Calculated properties

hexagonal MoTe2 (2H, P63/mmc) with 6.25% As occupancy of the Te site (1.6×10²¹ As atoms/cm³), layered bulk, neutral dopants in a periodic supercell, undoped r2SCAN+rVV10 lattice parameters, without SOC / HSE06 on r²SCAN+rVV10 geometries (remark: not checked against measurements; its carriers are neither clearly free nor bound; the valence band edge is ill-defined) / calculated ⟨E⟩ − E_v of the impurity band in the bandgap: 0.16 eV / calculated lower edge of the in-gap impurity band relative to the VBM: -0.04 eV / calculated in-gap impurity band maximum above the valence band edge: 0.61 eV / filling factor of the impurity band within the energy gap: 50 % / As contribution to the impurity band in the band gap: 11 % / projection of the in-gap impurity band onto the atoms adjacent to As: 46 %
AlN (P63mc) with Y on 2.78% of the Al sites (1.3×10²¹ cm⁻³), periodic array of neutral dopants, at the undoped r2SCAN lattice, no spin-orbit coupling / r²SCAN (remark: not checked against measurements) / calculated ⟨E⟩ − E_v of the impurity band in the bandgap: 0.10 eV / calculated lower edge of the in-gap impurity band relative to the VBM: -0.01 eV / calculated in-gap impurity band maximum above the valence band edge: 0.14 eV / filling factor of the impurity band within the energy gap: 100 % / Y contribution to the impurity band in the band gap: 21 % / projection of the in-gap impurity band onto the atoms adjacent to Y: 44 %